First-principles data

| compound | space group | theory | remark | result | experiment |
|---|---|---|---|---|---|
| Y3Fe7Al2 | R-3m | r²SCAN | metallic, and in good metals electrons carry most of the heat | B/G 1.48; longitudinal sound velocity 5.43 km s⁻¹; transverse wave speed cT 3.24 km s⁻¹; vm 3.58 km s⁻¹; Debye characteristic temperature 421 K; κL,min 1.0 W/mK | - |
| orthorhombic SrI2 | Pbca, #61 | r2SCAN shifted to the HSE06 gap with spin–orbit coupling | - | refractive index along the a axis at 589 nm 2.02; RI at 589 nm (along b) 2.02; refractive index n in the crystallographic c direction at λ = 589 nm 2.03 | SrI2 (Pbca): refractive index 2.05 (at 435 nm, Eu-doped scintillator, at emission maximum) |